MgNi(110) surface (space group No. 221), 12.8 Å thick film | DFT-PBEsol | nearest-neighbor distance averaged over all atoms: 2.568 Å | geometric slab thickness excluding atomic radii: 11.18 Å | shortest interatomic contact: 2.492 Å
GeSb2Se2Te2 (space group R3m), sheet, 2 layers | rVV10 | nearest-neighbor distance averaged over all atoms: 2.934 Å | distance between the outermost atomic planes: 24.68 Å | mean interlayer distance: 13.75 Å
Ge2HSi2, 2D sheet, bromine replacing the outermost hydrogen | DFT (r2SCAN) | nearest-neighbor distance averaged over all atoms: 2.353 Å | distance between the outermost atomic planes: 15.03 Å | d_NN between a substituted site and the rest of the film: 2.311 Å
Mg2S3Se2Zn3(11-20) surface (space group No. 160), 5.9 Å thick film | DFT-PBEsol | nearest-neighbor distance averaged over all atoms: 2.344 Å | geometric slab thickness excluding atomic radii: 4.584 Å | shortest interatomic contact: 2.235 Å
CoFe (space group Pm-3m), (110) surface, 7.9 Å film | DFT-PBEsol | nearest-neighbor distance averaged over all atoms: 2.378 Å | geometric slab thickness excluding atomic radii: 5.992 Å | shortest interatomic contact: 2.332 Å
TiO2 (space group Pnma), (010) surface, 5.7 Å film | DFT-PBE | nearest-neighbor distance averaged over all atoms: 1.819 Å | geometric slab thickness excluding atomic radii: 5.016 Å | shortest interatomic contact: 1.813 Å
CMo2Si(100) surface (space group No. 31), 7.5 Å thick film | DFT (r2SCAN) | nearest-neighbor distance averaged over all atoms: 2.123 Å | geometric slab thickness excluding atomic radii: 6.172 Å | shortest interatomic contact: 1.916 Å
MgHg4Te5 (space group I-4m2), (100) surface, 4.6 Å film | DFT-PBEsol | nearest-neighbor distance averaged over all atoms: 2.746 Å | geometric slab thickness excluding atomic radii: 3.300 Å | shortest interatomic contact: 2.734 Å
Mn4Cu (space group R-3m), (10-11) surface, 8.5 Å film | DFT-PBEsol (remark: doubtful) | nearest-neighbor distance averaged over all atoms: 2.258 Å | geometric slab thickness excluding atomic radii: 7.503 Å | shortest interatomic contact: 2.119 Å
Ni3Pd(100) surface (space group No. 59), 6.2 Å thick film | DFT-PBEsol | nearest-neighbor distance averaged over all atoms: 2.482 Å | geometric slab thickness excluding atomic radii: 4.244 Å | shortest interatomic contact: 2.465 Å
AuInTe2(11-20) surface (space group No. 160), 4.5 Å thick film | DFT-PBEsol | nearest-neighbor distance averaged over all atoms: 2.698 Å | geometric slab thickness excluding atomic radii: 3.362 Å | shortest interatomic contact: 2.623 Å
Li2AuP (space group P63/mmc), (0001) surface, 3.9 Å film | DFT-PBE | nearest-neighbor distance averaged over all atoms: 2.476 Å | geometric slab thickness excluding atomic radii: 2.473 Å | shortest interatomic contact: 2.473 Å